Simulation summary

Task: estimate the PBEsol result for the band of the symmetric B-H stretch of BH2 bonded to Si and Sn (one mode per cell) at the reacting site after the step BH3(g) → BH2* + H* (at the two atoms of one dimer (bare Si and bare Sn)) on clean Si(001)-(2×1) surface (cell area 2.4 nm²) (remark: not checked against measurements; the product may have lower forms).
Answer: absolute IR intensity A per cell (E-field perpendicular to the surface) 12 km/mol